BaYSi4N7 in P63mc / r²SCAN / stiffness matrix element C11: 335 GPa / stiffness matrix element C12: 109 GPa / stiffness matrix element C13: 98.0 GPa / stiffness matrix element C33: 364 GPa / stiffness matrix element C44: 114 GPa
Zn3Al2SeS5 in R3 / r²SCAN / stiffness matrix element C11: 86.2 GPa / stiffness matrix element C12: 33.3 GPa / stiffness matrix element C13: 31.3 GPa / stiffness matrix element C33: 125 GPa / stiffness matrix element C44: 27.2 GPa / stiffness matrix element C14: 0.2 GPa
RbAlSiO4 in Pna21 / r²SCAN / stiffness matrix element C44: 46.0 GPa / stiffness matrix element C55: 21.7 GPa / stiffness matrix element C66: 38.7 GPa
CuInGeS4 in I-4 / r²SCAN / stiffness matrix element C11: 62.7 GPa / stiffness matrix element C12: 25.9 GPa / stiffness matrix element C13: 39.1 GPa / stiffness matrix element C33: 64.5 GPa / stiffness matrix element C44: 34.7 GPa / stiffness matrix element C66: 26.1 GPa